Calculated properties

Task: estimate the r2SCAN result for CsRbH2Cl4 (I422) (remark: without LO-TO splitting).
Answer: maximum zone-center phonon frequency (no LO-TO splitting) 869 cm⁻¹

Q: What does HSE06 give for Cs4TlCl5 (I4) (+1.2% axial strain in the [100] direction)?
A: The calculated lowest direct band-gap energy E_dir is 5.268 eV.

Q: What does r2SCAN give for Al2CS (I-42d)?
A: The me* is 0.32 m0.

Task: estimate the r²SCAN+SOC result for Mg6NiPtPd4 (I4/mmm) (-1.6% uniaxial strain along [001]).
Answer: density of states within about 0.4 eV of the Fermi energy 0.308 states/eV per atom

Q: What does PBEsol give for VTa5Pt2 (P-4m2)?
A: The net spin moment is 0.06 μ_B/atom.

Q: What does r2SCAN give for LaPtIn3 (I4mm) (under biaxial strain of +2% in the (001) plane)?
A: The density of states within about 0.2 eV of the Fermi energy is 0.459 states/eV per atom, the E_strained − E_unstrained is -0.177 meV per atom and the avg. in-plane stress (+ = tension) is 0.172 GPa.

Q: What does PBEsol give for Cs2H2FI3 (Fmm2)?
A: The directionally averaged hole effective mass (harmonic mean) is 0.744 m0.

Task: estimate the PBEsol result for Ga4PAs3 (Pm).
Answer: formation energy from the elements -0.32 eV per atom

Task: estimate the r2SCAN result for In6AlN7 (I-4m2) (remark: doubtful: the gap is so narrow that the bands may be inverted).
Answer: me* 0.04 m0

Q: What does PBEsol+DMFT give for Nb3C2 (R3m)?
A: The maximum long-time d-shell magnetic moment in the paramagnetic phase is 0.078 μB, the instantaneous d-shell moment (maximum over sites) is 1.692 μB and the quasiparticle mass renormalisation is 1.072.

Task: estimate the PBEsol result for TaWMo2C4 (P3m1) (remark: without LO-TO splitting).
Answer: maximum zone-center phonon frequency (no LO-TO splitting) 742 cm⁻¹

Task: estimate the HISS result for YSc5C4 (C2/m).
Answer: calculated Eg 0.00 eV

Q: What does PBEsol give for YSc2In3S6 (C2/m)?
A: The minimum optical phonon frequency ω_min at the Γ point (imaginary modes negative) is 17.54 cm⁻¹.

Task: estimate the PBEsol on HSE06 bands+SOC result for Sc2GaAlN4 (P2/m).
Answer: spherically averaged electron mobility μn (300 K) 333.4 cm²/Vs, electron mobility along the stress direction at room temperature 296.9 cm²/Vs, electron mobility μe at room temperature averaged over directions normal to the stress axis 351.7 cm²/Vs, one-third of the trace of the hole mobility tensor at room temperature 171.0 cm²/Vs, hole mobility along the stress direction at room temperature 348.0 cm²/Vs and average hole mobility perpendicular to the stress at room temperature 82.56 cm²/Vs

Task: estimate the HSE06 result for In3AlAs3Sb (Pmm2) (at a pressure of 2 GPa).
Answer: calculated lowest direct band-gap energy E_dir 0.679 eV

Task: estimate the LDA result for ScZn2 (P6/mmm).
Answer: formation energy from the elements -0.40 eV per atom

Q: What does r2SCAN give for Cd3Zn2STe4 (Cm) (under biaxial strain of -2.4% in the (010) plane)?
A: The average volume per atom is 29.5 A^3/atom.

Task: estimate the AM05 result for Heusler MnIr2Al.
Answer: average volume per atom 13.4 A^3/atom

Q: What does PET-OMat-S+D3(BJ) (machine-learned potential) give for Cu2Ga2STe3 (C2) ([100], [010] shear strain component = +3.6%)?
A: The E_strained − E_unstrained is 3.626 meV per atom and the shear stress σs is 1.328 GPa.

Q: What does LDA give for BeOsSi (I4mm)?
A: The calculated Eg is 0.45 eV.

Q: What does PBEsol give for LaMo2Ga2C (P4/mmm) (remark: without LO-TO splitting)?
A: The maximum zone-center phonon frequency (no LO-TO splitting) is 612 cm⁻¹.

Q: What does PET-OMat-S (machine-learned potential) give for ThNBr (P4/nmm) (under biaxial strain of -0.5% in the (001) plane) (remark: doubtful: it relaxed to a cell whose proportions differ from the given one's by over 8%; without LO-TO splitting)?
A: The maximum zone-center phonon frequency (no LO-TO splitting) is 584 cm⁻¹.

Task: estimate the GW (G0W0 from r²SCAN) result for Cd4MgTe5 (Imm2).
Answer: calculated Eg 1.95 eV

Q: What does r2SCAN give for Ti4AlGe (I422)?
A: The ρ is 4.880 g/cm³, the average distance from each atom to its closest neighbor is 2.610 Å, the cell length a is 6.274 Å, the c-axis lattice parameter is 5.033 Å and the mean bond length between the Ti site and its 15 nearest neighbours is 3.047 Å.

Task: estimate the LDA result for HfZr5Rh4Cu2 (I4mm) (under biaxial strain of +1.5% in the (110) plane).
Answer: density of states within about 0.4 eV of the Fermi energy 0.891 states/eV per atom

Q: What does PBEsol give for Co2HfSi2 (I4/mmm) (at a pressure of 2 GPa) (remark: without LO-TO splitting)?
A: The maximum zone-center phonon frequency (no LO-TO splitting) is 545 cm⁻¹.

Q: What does PBEsol give for RbK3N4F2 (Cm)?
A: The density of states within about 0.2 eV of the Fermi energy is 0.465 states/eV per atom.

Task: estimate the r2SCAN result for Au3NbSe4 (P-43m).
Answer: ρ 7.454 g/cm³, average distance from each atom to its closest neighbor 2.539 Å, cell length a 6.061 Å and mean bond length between the Nb site and its 4 nearest neighbours 2.509 Å

Task: estimate the r2SCAN result for LaSeO3F (P21/m).
Answer: average volume per atom 19.5 A^3/atom

Task: estimate the rVV10 result for Cu2MoBr6 (R-3) (remark: without LO-TO splitting).
Answer: maximum zone-center phonon frequency (no LO-TO splitting) 214 cm⁻¹

Q: What does r²SCAN+D3(BJ)-ATM give for Sr2AlAsO6 (Fm-3m) (-1% uniaxial strain along [111])?
A: The εs is 16.2.

Q: What does r2SCAN give for SrLaCu2As2 (P-3m1) (on the lattice of SrLaPt2As2)?
A: The intrinsic resistivity at 300 K is 97.8 μΩ-cm.